We ran HSE06 on the neutral Ga_In defect in trigonal InGa4BP6 in P3m1, #156 (48-atom cell, μi = μi(pure element)) (remark: doubtful: it includes the strain energy of another functional's geometry) and found that its ΔEf is -0.8 eV.
When monoclinic tantalum niobium hafnium carbide (Ta2Nb2HfC5) in C2/m, #12 is calculated with PBEsol, the cell volume per atom is 11 A^3/atom.
When L12 TiAl3 is calculated with r2SCAN, the cell volume per atom is 15 A^3/atom.
When hexagonal Sc6CuTeSe in P-6, #174 is calculated with LDA (remark: doubtful: it includes the strain energy of another functional's geometry), the enthalpy of formation is -0.7 eV atom⁻¹.
When rhombohedral intermetallic AgAl6 in R-3m, #166 is calculated with r2SCAN+D3(BJ)-ATM, the mean density of states in a window of roughly ±0.2 eV centred on EF is 0.332 states/eV per atom.
When the (11-20) facet of rhombohedral cadmium mercury telluride (CdHg3Te4) in R3m, #160 (t_film = 6.9 Å) is calculated with r2SCAN, the ionization energy is 5.2 eV.
We ran mBEEF on the S_As defect (next to 1 Al and 3 Ga) in trigonal Ga2AlN2As in P3m1, #156 (S doping level: 12.5%) and found that its mean density of states in a window of roughly ±0.4 eV centred on EF is 0.098 states/eV per atom.
We ran r2SCAN on the (010) facet of monoclinic intermetallic Y3Au4Ga2 in C2/m, #12 (t_film = 9.0 Å) and found that its specific surface energy is 1.4 J m-2.